DFT results

Task: estimate the DFT-PBE result for WTaB₄ in P-6m2, hexagonal (fixed ZrWB₄ cell).
Answer: mean density of states in a window of roughly ±0.4 eV centred on EF 0.263 states/eV per atom

Task: estimate the optB88-vdW result for Hf₃CN₂ in C2/m, monoclinic.
Answer: mean density of states in a window of roughly ±0.4 eV centred on EF 0.244 states/eV per atom

Task: estimate the DFT (LDA) result for Ge5Sn7 in Cm.
Answer: mean density of states in a window of roughly ±0.4 eV centred on EF 0.135 states/eV per atom

Task: estimate the DFT-PBE result for ordered TiSi₀.₆₂₅Ge₀.₃₇₅ in Pm, monoclinic (+2% (001) biaxial strain).
Answer: mean density of states in a window of roughly ±0.4 eV centred on EF 0.612 states/eV per atom

Task: estimate the DFT-PBE result for Ni₄Ir₄Ge₃Si₅ in Pm, monoclinic.
Answer: mean density of states in a window of roughly ±0.4 eV centred on EF 0.337 states/eV per atom

Task: estimate the vdW-DF-cx result for Pt4S3Se3Te2 in Pm.
Answer: mean density of states in a window of roughly ±0.4 eV centred on EF 0.263 states/eV per atom

Q: What does DFT-PBEsol give for Fe₆ZrSi₆ in P6/mmm, hexagonal?
A: The mean density of states in a window of roughly ±0.4 eV centred on EF is 1.142 states/eV per atom and the largest atomic spin magnetic moment is 1.276 μ_B.

Q: What does DFT-r2SCAN give for Nb2TiVS8 in Cm?
A: The mean density of states in a window of roughly ±0.4 eV centred on EF is 0.369 states/eV per atom, the spin polarisation in the vicinity of the Fermi level is 34.52 % and the largest atomic spin magnetic moment is 1.547 μ_B.